compound; space group; case; method; remark; result
HgSnS; P2_1/m, no. 11; (010) surface plane, 11.9 Å thick; PBEsol+D3(BJ); doubtful: the gap is so narrow that the bands may be crossed or inverted; calculated minimum direct energy gap 0.397 eV
InSbSe; -; sheet; r2SCAN+rVV10; doubtful; E_vac − E_CBM 3.78 eV
TaNbIn; I4mm, no. 107; neutral In vacancy defect, cell size N_atoms = 27; DFT (PBEsol); -; near-Fermi-level density of states (DOS, window half-width ≈ 0.4 eV) 0.830 states/eV per atom
YbPt2B; P6222; (11-20) surface, 6.2 Å film; DFT (PBEsol); -; E_surf 1.86 J m⁻²
MgRhGa; P31m, no. 157; neutral Ga vacancy defect, 27 atoms per supercell, pure elements as reference; PET-OMAD-S (machine-learned potential); -; formation energy 2.07 eV
Pb6S5Se; Pmmm, no. 47; Sb at the S position (site 3 of 3), 1 of 10 replaced; r2SCAN+rVV10; -; calculated energy gap between occupied and unoccupied states 0.000 eV
TaNi2Al3; P4/mmm; (110) surface, 4.0 Å film; DFT (PBEsol); -; vacuum work function 4.47 eV
Rb2TeAt6; I4/m, no. 87; -; r2SCAN+SOC; doubtful: it includes the strain energy of another functional's geometry; formation energy per atom -0.68 eV per atom
Y3ScIr4; P4/mmm, no. 123; -; PET-OMat-S (machine-learned potential); -; "second-order elastic constant C44 58.11 GPa; ν (Hill average) 0.338; speed of sound (longitudinal, polycrystalline) 4.168 km/s; vt (polycrystal) 2.060 km/s; Debye characteristic temperature from elastic data 256.6 K"
indium vanadate-V; -; Rh at the In position, 1 of 4 replaced; PBEsol+DMFT; -; "max. long-lived d moment (PM state) 0.024 μ_B; maximum equal-time d-shell moment 1.109 μ_B"
La3CSb; P63/mmc; (10-10) surface, 12.1 Å film; r2SCAN+SOC; -; vacuum work function 2.99 eV
Ag2Ge4As5P; P1, no. 1; -; PBEsol+D3; doubtful: it includes the strain energy of another functional's geometry; E_mix (ref. AgGe2P3 and AgGe2As3, both Cc) 2.598 meV/atom